CrMn2Fe5 (I4/mmm, #139) by r2SCAN => field gradient Vzz (Cr) 0.36 ×10²¹ V/m², field gradient's asymmetry (Cr) 0.00, quadrupole coupling size (Cr) 1.31 MHz, highest NQR line (Cr) 0.657 MHz, field gradient Vzz (Mn) 3.25 ×10²¹ V/m², field gradient's asymmetry (Mn) 0.11
Rb2Sc2Sb2O (I4/mmm, #139) by r2SCAN+rVV10 => calculated least direct gap 0.07 eV, calculated band gap with spin-orbit coupling 0.00 eV
Cs3PaF8 (I4/mmm, #139) by r2SCAN => nearest neighbours (Pa–F) 2.22 Å, nearest neighbours (Cs–F) 3.01 Å
YPuNBr3 (C2/m, #12) by r2SCAN+rVV10 => nearest neighbours (Y–N) 2.25 Å, nearest neighbours (Pu–N) 2.34 Å, nearest neighbours (Y–Br) 2.89 Å, nearest neighbours (Pu–Br) 2.99 Å
NaBi2RhO6 (R3) by r2SCAN => mean electron effective mass 1.30 electron masses
ZnSn(SO4)2 (R-3) by r2SCAN => shear modulus 33.3 GPa, Young's modulus 86.4 GPa, Poisson ratio 0.30, density 4.42 g/cm³, hydrostatic bulk modulus 68.7 GPa, universal anisotropy index 0.25
Ca3LaGa4 (P4/mmm) by r2SCAN => absorption of a small sphere in water (400 to 700 nm) 18 μm²/μm³, absorption of a small sphere in water (700 to 1350 nm) 6.2 μm²/μm³
PdCu6Au (P4/mmm) by r2SCAN => interband ε2 (3 eV) 8.6, interband ε2 (5 eV) 5.4
SrAgMgF6 (P42nm) by r2SCAN => mean Bader charge (Ag) 1.29 e, mean Bader charge (Sr) 1.73 e, mean Bader charge (Mg) 1.80 e, mean Bader charge (F) -0.80 e
Y2Cu2O5 (C2/m, #12) by r2SCAN => electron mass (along b) 1.7 m_e, electron mass (at 10° from the normal to the ab plane) 13 m_e, electron mass (at 10° from a) 34 m_e
YMn4B (P6/mmm, #191) by r2SCAN => magnetisation 0.65 T, spin polarisation at Fermi level -53 %
Sr3TeSe2 (P-3m1) by r2SCAN+rVV10 => mean Bader charge (Sr) 1.50 e, mean Bader charge (Te) -1.46 e, mean Bader charge (Se) -1.51 e